r²SCAN run on In-Ga-O in the amorphous phase (In:Ga at. ratio 2:1), Ga atom (neighbours O at 1.82, 1.86 and 1.90 Å; H at 1.53 Å; nearest metal In at 3.00 Å; 1.53 Å from the defect) at an O vacancy holding one H (charge -1; as H on metal; the missing O was bonded to 2 In and 2 Ga; nearest metals In at 1.6 Å, In at 2.0 Å, Ga at 2.2 Å, Ga at 3.0 Å and Ga at 3.3 Å) (remark: not checked against measurements; a learned potential made the glass; it may ionize in a larger cell; metals trap two of the electrons, and in HSE06 such forms are almost never as stable as charge +1; includes a lasting rearrangement of the glass; without the cell's charged background, about 0.2 eV higher per unit of positive charge; with the core hole its sign may differ) finished: initial-state Ga 1s core-level shift (CLS) from the mean Ga binding energy in the defect-free film = -0.26 eV, initial-state Ga 1s core-level binding energy shift relative to the same atom in the defect-free structure = -0.22 eV
ωB97X-D3(BJ) run on vapor-phase abstraction reaction of B(CH₃)₃ with oxygen atoms producing B(CH₂)(CH₃)₂ and OH finished: length of the new oxygen–hydrogen bond in the second reaction product = 0.98 Å, Mayer bond order between the newly bonded O and H atoms in the second product = 0.99, Hirshfeld partial charge q(O) in the second product = -0.17 e
HSE06 ΔSCF on r²SCAN geometries run on 4H-SiC (P6₃mc), Ir interstitial defect (Irᵢ), 4H polytype, charge +3, atom: C with 4 Si at 1.92 to 2.02 Å and 1 Ir at 2.21 Å, 2.2 Å from the defect (remark: such values missed their lab check) finished: C 1s binding energy shift with respect to the corresponding site in the pristine bulk = 2.27 eV, C 1s core-level binding energy shift relative to the average over C sites in the perfect crystal = 2.30 eV
r²SCAN ΔSCF run on amorphous Ga-Zn oxide (Ga:Zn = 2:1), O atom (neighbours Ga at 1.80 Å (which has 4 O), Ga at 1.85 Å (3 O), Zn at 1.92 Å (4 O); 2.8 Å from the defect) at an O vacancy holding one H (charge -1; as H on metal; the missing O was bonded to 3 Ga; nearest metals Ga at 1.6 Å, Ga at 1.7 Å, Ga at 2.2 Å, Zn at 3.3 Å and Ga at 3.5 Å) (remark: not checked against measurements; a learned potential made the glass; metals trap two of the electrons; without the cell's charged background, about 0.2 eV higher per unit of positive charge) finished: ΔBE(O 1s) relative to the O mean in the defect-free film = -0.49 eV
optB88-vdW//rev-vdW-DF2 run on H-transfer step from adsorbed CHNH to the Pt(111) surface, CHNH* → CNH* + H* (remark: the same calculation in rev-vdW-DF2 missed its lab check) finished: activation energy from the adsorbed reactant = 1.11 eV
RPBE on rescaled r²SCAN geometries run on one nitrogen atom introduced into the amorphous TaC structure, one supercell, lowest-energy site, Ta at 2.08, 2.15, 2.16, 2.26 and 2.39 Å, without ZPE (remark: not checked against measurements; a cell of the glass isn't fully settled; a learned potential made the glass) finished: solution energy per atom at the energetically most favourable site, relative to N₂(g) = -0.88 eV
r²SCAN + T-matrix and Boltzmann transport run on ZnSe, H interstitial defect (Hᵢ), charge +1, defect conc. 1E20 cm-3, w/o free-carrier scattering (remark: this method missed its lab check on dopants that give free carriers; the defect's scattering is probably a little low; rough, as an atom is too loosely held to be harmonic) finished: average phonon-defect relaxation rate 1/τ at 0.5 THz, force-constant change only = 0.33 ns⁻¹, average phonon-defect relaxation rate 1/τ at 1 THz, force-constant change only = 15 ns⁻¹, average phonon-defect relaxation rate 1/τ at 1.5 THz, force-constant change only = 78 ns⁻¹, average phonon-defect relaxation rate 1/τ at 2 THz, force-constant change only = 49 ns⁻¹, average phonon-defect relaxation rate 1/τ at 3 THz, force-constant change only = 39 ns⁻¹
ωB97M-V/SMD//B3LYP-D4 with no outer waters run on aqueous conversion of [Ge(C6H5O7)]⁻ (distorted trigonal pyramidal, singlet, ligand bound by 1 alcohol O and 2 carboxyl O, protonated at carboxyl O) to [Ge(C6H6O7)(OH)]⁻ (trigonal pyramidal, singlet, ligand bound by 1 alcohol O and 1 carboxyl O, protonated at carboxyl O ×2), balanced by liquid water; ligand, in any protonation state: citrate (remark: not checked against measurements) finished: ΔG° at 25 °C = 23.8 kJ mol⁻¹
RPBE//rev-vdW-DF2 run on Si₂H₆ adsorbed on Si-terminated TaSi₂(10-12) precovered with 9.2 Cl per nm², in-plane cell area 1.53 nm² (remark: may include a further rebuilding of the surface; the layer is metastable; a rough estimate, and no saddle) finished: energy for the molecule to squeeze through the adlayer, with the gas-phase molecule as zero = 2.55 eV
LC-ωPBE-D3(BJ)/SMD//B3LYP-D4 run on Si–O bond cleavage by aqueous OH⁻ in the low-k organosilicate cluster model Si(CH₃)(OH)₂-OSiH₃, no additional explicit waters, 1 M etchant, associative pathway (remark: this method missed its lab check; the change with temperature is unreliable; with so few waters the barrier may be far off) finished: log10 of the per-bond transition state theory rate in s⁻¹ at 80 °C in 1 M etchant = 3.6
r²SCAN with half a core hole run on non-crystalline In–Ga–Zn oxide with [In]:[Ga]:[Zn] = 2:1:3, O atom (neighbours Zn at 1.94 Å (which has 5 O), Zn at 1.94 Å (4 O), In at 2.15 Å (6 O), In at 2.28 Å (5 O)), defect-free, melt-quenched sample 4, broadened by 1 eV, energy scale aligned to the experimental peak of ZnO (remark: not checked against measurements; a learned potential made the glass) finished: O K-edge absorption intensity at the top of peak 1 of 2 (as a cross section) = 0.74 Mb, X-ray absorption cross-section σ at the 2nd of 2 O K-edge peaks = 1.15 Mb
HSE06 on r²SCAN geometries run on In-Ga-O in the amorphous phase (In:Ga at. ratio 1:5), O atom (neighbours Ga at 1.80 Å (which has 4 O), Ga at 1.98 Å (5 O), In at 2.19 Å (4 O); 2.37 Å from the defect) at an O vacancy with one H 2.8 Å away (charge 0; as H on metal; the missing O was bonded to 1 In and 2 Ga; the metals nearest to the vacant site are Ga at 2.1 Å, In at 2.2 Å, Ga at 2.6 Å, In at 2.8 Å and Ga at 3.2 Å) (remark: a learned potential made the glass; this form is never the stable one in HSE06) finished: spin-up minus spin-down s-electron count in the atomic PAW sphere = 0.005 electrons, p component of the local spin magnetization in the PAW sphere = 0.060 electrons
RPBE//r²SCAN+rVV10 run on otherwise pristine AlN(10-10) surface, reaction Cl* + H* → HCl(g) (recombinative desorption) at two top atoms that face each other across a trough (Al-Cl and N-H), in-plane supercell area of 1.23 nm² (remark: r2SCAN+rVV10 missed its lab check on barriers; no saddle was found) finished: energy barrier = 2.66 eV
DD-PBE0 on HSE06 geometries run on GaAs, pair made of a Se atom occupying an As lattice site and a N atom occupying an As lattice site (SeAs–NAs), charge 0, spin 1/2, about Cs symmetry, nucleus: Ga with 1 N at 2.04 Å, 2 As at 2.50 Å and 1 Se at 2.70 Å, with the most spin (remark: this charge is never the stable one; the cell is far too small for this state; the isotropic part lacks core polarization) finished: isotropic hyperfine parameter a(⁶⁹Ga) = 1031 MHz, b(⁶⁹Ga) (axial hf term, A∥ = a + 2b) = 0.75 MHz
optB88-vdW//rev-vdW-DF2 run on step AlCl₃* → AlCl₂* + Cl* on Cl-precovered RhAl(110) (Al/Rh termination, 5.9 Cl nm⁻²), in-plane cell area 1.01 nm² (remark: the same calculation in rev-vdW-DF2 missed its lab check on clean surfaces' barriers; the saddle has no imaginary mode on a rigid slab; the layer rearranges into a higher form than its reference, and a lower one may exist) finished: difference in gas-referenced transition-state energy between the covered and clean surfaces (covered − clean) = 1.30 eV
HSE06 run on W_ad on free-standing 1L 2H-WSe₂ at ε_biax = −2% (remark: the same atoms are lower as another defect; such sites, shapes and spins missed their lab check) finished: total spin magnetization for charge state +1 = 5 μ_B, total spin magnetization for charge state 0 = 6 μ_B, total spin magnetization for charge state -1 = 5 μ_B
ωB97X-D3(BJ) run on post-reaction complex of the abstraction CoH(PF₃)₄ + OH → Co(PF₃)₄ + H₂O in the gas phase, S = 1/2 finished: relative entropy at 298 K and 1 bar (vs. separated reactants) = -93.6 J/(mol K), d(Co–O) of the additional bond between the reactants = 2.75 Å, Mayer bond index of the additional Co–O bond joining the two reactants = 0.15, net Hirshfeld charge on the first reactant moiety = 0.07 e, net unpaired spin population on the atoms from the first reactant = 0.96
transition-state theory on RPBE with r²SCAN+rVV10's prefactor run on a single Cu adatom on Al(111) with Pb in a quarter of its top layer (remark: not checked against measurements; the adatom is metastable, as it's lower once it enters or rearranges the surface; the added element's arrangement is assumed; the prefactor is assumed, and may be tenfold off) finished: rate per path of the adatom exchange mechanism with a surface-layer atom at 25 °C = 78000 s⁻¹, rate per path of the adatom exchange mechanism with a surface-layer atom at 100 °C = 2.7e+06 s⁻¹, rate per path of the adatom exchange mechanism with a surface-layer atom at 250 °C = 1.6e+08 s⁻¹, rate per path of the adatom exchange mechanism with a surface-layer atom at 400 °C = 1.5e+09 s⁻¹
PBEsol ΔSCF on r²SCAN+rVV10 geometries run on clean Si-Co-Si trilayer-terminated CoSi₂(111), surface Co atom (bonded to 7 Si, and to Hf of the adsorbate; 0.6 Å below the adsorbate-free surface's top heavy atom; one of 3 alike) beside intact adsorbed HfCp(NMe2)3, coverage 0.91 × 10¹⁴ cm⁻² (remark: its lab check passed, but had no case like this; partly dissociated, with a bond stretched by over 18%; its calibration, in a metal, may not carry over) finished: Co 2p3/2 core-level binding energy (CLBE, Fermi-level reference, aligned to one measured peak) = 778.45 eV
r²SCAN run on non-crystalline In–Ga–Zn oxide with [In]:[Ga]:[Zn] = 2:3:1, Ga atom (bonded to 4 O; 3.33 Å from the defect) at interstitial H (charge -1; as a hydroxyl; nearest metals Ga at 2.4 Å, Zn at 2.6 Å, In at 2.8 Å, Ga at 3.0 Å and Ga at 3.1 Å) (remark: not checked against measurements; a learned potential made the glass; metals trap two of the electrons, and in HSE06 such forms are almost never as stable as charge +1; includes a lasting rearrangement of the glass; without the cell's charged background, about 0.2 eV higher per unit of positive charge; with the core hole its sign may differ) finished: initial-state Ga 1s core-level shift (CLS) from the mean Ga binding energy in the defect-free film = -0.13 eV, initial-state Ga 1s core-level binding energy shift relative to the same atom in the defect-free structure = -0.06 eV
r²SCAN run on PtSi (Pnma), MnP-type structure, axes b < a < c, in tension along [001], other stresses relaxed (remark: in r2SCAN the structure is unstable, or nearly so, even before it's strained) finished: ε_trans along [100] at ε_axial = +12.5% = -3.2 %, ε_trans along [100] at ε_axial = +13.1% = -3.4 %
transition-state theory on RPBE with r²SCAN+rVV10's prefactor run on adsorbed Co monomer on a pseudomorphic Pd double layer on Ru(0001) (remark: not checked against measurements; the added element's arrangement is assumed) finished: hopping rate per path in the easiest direction at 25 °C = 2.5e+10 s⁻¹, hopping rate per path in the easiest direction at 100 °C = 5.6e+10 s⁻¹
RPBE//r²SCAN+rVV10 run on Si₀.₅Ge₀.₅(100) p(2×2) buckled-dimer surface with 13.1 O atoms nm⁻² adsorbed on the initially clean surface, removal of one surface atom as Si(g), surface area of 1.23 nm² per cell (remark: not checked against measurements; a rebuilt layer, which a real surface needn't reach; an upper bound; one random arrangement of the alloy) finished: minimum removal energy over the sites sampled, any ligands coming from the surface = 5.80 eV
ωB97X-D3(BJ) run on gas-phase TS for protolytic formation of Ir(PH₂)F₅ from IrF₆ and PH₃ with release of HF, quartet path, step 1 of 2 finished: scissile Ir–F bond distance = 2.09 Å, iridium-fluorine bond order from Mayer analysis for the bond that the reaction breaks = 0.36, scissile H–P bond distance = 1.93 Å, hydrogen-phosphorus bond order from Mayer analysis for the bond that the reaction breaks = 0.31, iridium–phosphorus distance for the bond that the reaction forms = 4.00 Å, Mayer bond order of the Ir–P bond formed in the reaction = 0.00